Calculated properties

At the r²SCAN level, SrCa2Ag6 [P6/mmm] shows an ε1 at 633 nm of -9.6 and an imaginary part of the dielectric function at 633 nm of 11.